DFT results

In experiments on unstrained PbFe0.5Nb0.5O3 (alloy, rhombohedral perovskite, R3), the ordered moment is 2.55 μB (polycrystal, for Fe, 4.2 K, neutron diffraction). TPSS predicts that cubic NbFePb2O6 (No. 225) (+2.4% axial strain in the [110] direction) (remark: not the ground state) has a maximum spin magnetic moment on a single atom of 4.035 μ_B.
r2SCAN+rVV10 gives trigonal MnCa2I6 (No. 162) (external pressure of 2 GPa) a maximum spin magnetic moment on a single atom of 4.465 μ_B.
HSE06 gives cubic VTe2 (No. 205) a maximum spin magnetic moment on a single atom of 2.746 μ_B.
PBEsol+SOC gives Ho2CN2O2 (P-3m1) (at 20 GPa) a maximum spin magnetic moment on a single atom of 3.735 μ_B and a max. abs. orbital moment on a single atom of 3.405 μ_B.
rVV10 gives tetragonal O (No. 92) (external pressure of 2 GPa) a maximum spin magnetic moment on a single atom of 0.647 μ_B.
In the lab, unstrained MnSeO4 (α, NiSO4 type, Cmcm) shows an ordered moment of 4.76 μB (for Mn, 5 K, neutron diffraction). revTPSS predicts that MnSeO4 (Cmcm) (-1.5% biaxial strain in the (001) plane) has a maximum spin magnetic moment on a single atom of 4.464 μ_B.
PBEsol+SOC predicts that trigonal MnCuKCl6 (No. 149) has a maximum spin magnetic moment on a single atom of 3.636 μ_B and a max. abs. orbital moment on a single atom of 0.052 μ_B.
PBEsol predicts that VO2(R) (↑↑↓↓ spin order) has a maximum spin magnetic moment on a single atom of 0.693 μ_B, an energy with respect to the calculation started from parallel spins of 46.09 meV per V atom and a D(E) averaged from about 0.4 eV below to about 0.4 eV above E_F of 0.725 states/eV per atom.
PBEsol gives monoclinic FeTlNa2O4 (No. 10) a maximum spin magnetic moment on a single atom of 3.845 μ_B.
rev-vdW-DF2 gives monoclinic Mn2CrI6 (No. 12) (biaxially strained by +0.5% in the (001) plane) a maximum spin magnetic moment on a single atom of 4.333 μ_B, a ΔE vs. the undeformed cell of 0.270 meV/atom and a mean in-plane normal stress in the tension-positive convention of 0.288 GPa.
PBEsol gives tetragonal AmO2 (No. 136) a maximum spin magnetic moment on a single atom of 5.225 μ_B and an energy difference ΔE with respect to the fluorite structure of 130.6 meV/atom.
HSE06 predicts that trigonal Ti2WSe6 (No. 162) has a maximum spin magnetic moment on a single atom of 1.486 μ_B.
HSE06 gives tetragonal VLuNO (No. 123) (biaxially strained by +3% in the (001) plane) a maximum spin magnetic moment on a single atom of 2.521 μ_B, a ΔE vs. the undeformed cell of 27.29 meV/atom and a mean in-plane normal stress in the tension-positive convention of 11.09 GPa.
Experimentally, CrNaSe2 (R-3m) at ambient pressure has an ordered moment of 2.3 μB (for Cr, neutron diffraction). PBEsol gives trigonal CrNaSe2 (No. 164) (external pressure of 4.5 GPa) a maximum spin magnetic moment on a single atom of 2.910 μ_B, a magnetocrystalline anisotropy energy E_MCA (positive favors an easy axis) of 0.005 meV/atom, a volumetric magnetocrystalline anisotropy K_mc (positive for easy axis, negative for easy plane) of 0.042 MJ/m³ and an orbital magnetic moment of the most magnetic element of 0.007 μ_B.
r2SCAN predicts that orthorhombic GaFeBa2O5 (No. 46) has a maximum spin magnetic moment on a single atom of 4.010 μ_B.
PBEsol gives rhombohedral AgRuCa2O6 (No. 146) a maximum spin magnetic moment on a single atom of 0.846 μ_B.
optB86b-vdW gives orthorhombic TiMg2PN4 (No. 42) a maximum spin magnetic moment on a single atom of 0.517 μ_B.
DD-PBE0 predicts that C8H32B6CrO2 (P21/c) (at 1.5 GPa) (remark: not the ground state; doubtful: the cells may be in different spin or electronic states, so their differences needn't come from the stated change) has a maximum spin magnetic moment on a single atom of 3.596 μ_B.
HSE06 gives orthorhombic Fe2MgO3 (No. 71) a maximum spin magnetic moment on a single atom of 3.668 μ_B.